DFT results

When Rb6AlSb3 (P21/m) (at 300 K) is calculated with r2SCAN+rVV10, the phonon thermal conductivity is 0.38 W/(m·K), the k_L (no isotope scattering) is 0.38 W/(m·K), the κ_lat (grain size 100 nm) is 0.34 W/(m·K), the thermal diffusivity α (lattice only) is 0.37 mm²/s, the C_V per unit volume is 1.02 MJ/(m³ K) and the heat-capacity-weighted mean anharmonic linewidth relative to frequency (%) is 4.2.
We ran HSE06 with spin–orbit coupling on electrons in BaGa2H2 (P-3m1) and found that its highest power factor normalised by the relaxation time at 300 K is 4.7 ×10¹⁰ W/(m K² s), its highest power factor normalised by the relaxation time at 600 K is 18 ×10¹⁰ W/(m K² s) and its highest power factor normalised by the relaxation time at 900 K is 38 ×10¹⁰ W/(m K² s).
When montebrasite (LiAlPO5H) is calculated with r²SCAN, the Li a-axis RMS displacement at 298 K is 0.107 Å, the root-mean-square displacement of lithium atoms along b at 298 K is 0.097 Å, the root-mean-square displacement of lithium along the c axis at 298 K is 0.140 Å, the Al a-axis RMS displacement at 298 K is 0.063 Å, the root-mean-square displacement of aluminum atoms along b at 298 K is 0.061 Å and the root-mean-square displacement of aluminum along the c axis at 298 K is 0.060 Å.
We ran r²SCAN on P2Te2O9 (Cc) and found that its shortest P–O distance is 1.53 Å and its shortest Te–O distance is 1.91 Å.